According to HISS+SOC, Rb2NaInF6 in I4/m (+3.6% biaxial strain in (110), no Poisson relaxation) has a theoretical bandgap of 8.62 eV. At the DFT (r2SCAN) level, LaTaNi2Ge2 in P-3m1 shows a ρλ along the c-axis of 23.27 10⁻¹⁶ Ω m². At the M06-SX level, GaBP2 in P3m1 (uniaxial strain ε = +2% along [1-100]) shows a theoretical smallest direct gap of 1.673 eV. According to DFT (r2SCAN), Al3SeS in P2/m has a volume of 20.5 Å³ per atom. According to DFT (r2SCAN), Ba2MnZn2As2O2 in I4/mmm (+1% biaxial strain in (001), no Poisson relaxation) has a net magnetization of 0.54 Bohr magnetons per atom. According to DFT (PBEsol), TaW2Mo in Pm has a formation enthalpy of -0.09 eV atom⁻¹. At the DFT (r2SCAN) level, Ta2NbWRu2 in Cmmm shows a volume of 16.1 Å³ per atom. According to SevenNet-l3i5 (machine-learned potential), RuIr5 in Cmmm (+1% biaxial strain in the (001) plane) has a lowest optical-branch frequency at the BZ center (negative for an imaginary mode) of 82.53 1/cm. According to LAK, FeCoS2 in P-4m2 (remark: doubtful: it includes the strain energy of another functional's geometry) has a formation enthalpy of -0.15 eV atom⁻¹. At the DFT (PBEsol) level, NiAs-type ScTe in P63/mmc (-1% biaxial strain in the (11-20) plane) (remark: without LO-TO splitting) shows a highest Γ-point phonon frequency of 233 1/cm. According to DFT (r2SCAN), AlTaW4 in Cmmm has a calculated density of 16.19 g cm⁻³, an average nearest-neighbour interatomic distance of 2.705 Å, a lattice parameter along the a axis of 4.541 Å, a lattice constant b of 9.378 Å, a cell length c of 4.545 Å and an average Al-site bond length (8 nearest neighbors) of 2.795 Å. At the DD-r²SCANH+SOC level, BaMgAsBr in P4/nmm (+1% biaxial strain parallel to (110)) shows a theoretical smallest direct gap of 2.457 eV.